Calculated properties

Q: What does r²SCAN give for the Mo(Al) defect in α-aluminum fluoride (remark: the spin is unsure)?
A: The m_loc(Mo), q = -2, PAW-sphere projection is 2.67 μ_B.